Calculated properties

| compound | symmetry | method | magnetic moment per atom [Bohr magnetons per atom] |
|---|---|---|---|
| Zr3TiPb2N2 | P3m1 | r²SCAN | 0.00 |